DFT results

At the r2SCAN+rVV10 level, a BaSiF$_{6}$(10$\bar{1}$0)/SiO$_{2}$(110) [I$\bar{4}$2d] junction shows a shortest distance across the interface of 1.59 angstrom.

At the r2SCAN with HSE06 band edges level, the Yb$_{3}$Si$_{5}$/AlN(000$\bar{1}$) interface (remark: this method failed its lab check) shows an n-type barrier height of 2.54 eV and a p-type barrier height of 3.07 eV.

At the r2SCAN with hybrid band edges level, amorphous AlTaO4 on 4H-SiC (remark: a learned potential made the glass) shows a valence band offset (barrier for holes) of 2.711 eV.

According to DFT-r2SCAN, the Ti$_{2}$Ga$_{3}$/CdSe(10$\bar{1}$0) interface has a specific interfacial energy of 0.68 J m-2.

According to r2SCAN with HSE06 band edges, the HfGe$_{2}$/InAlP$_{2}$(001) interface (remark: this method failed a lab check: a barrier's change between two contacts on one III–V crystal; this method failed a lab check: a barrier's change between two nitrides or other such compounds on Si or Ge) has an n-type barrier height of 1.14 eV and a p-type barrier height of 1.09 eV.

At the r2SCAN+rVV10 level, a LiNbO$_{3}$(11$\bar{2}$0)/Ni(100) junction (remark: this method missed its lab check) shows a bulk static dielectric constant of the film material along the film normal of 39.0 and a bulk high-frequency dielectric constant of the film material along the film normal of 5.04.

At the DFT-r2SCAN level, the PtIn$_{2}$/3C-SiC(110) interface shows a specific interfacial energy of 2.25 J m-2.

At the DFT-r2SCAN level, Ti in place of Si at the interface of SiO2 on Si(001), abrupt model (0.42×10¹⁴ per cm²) (remark: another sort of site lies lower; an idealized interface; this method failed its lab check) shows an impurity energy at the interface relative to the Si interior of -2.74 eV and an electron potential energy step due to the dopant, SiO$_{2}$ side minus Si side of 0.02 eV.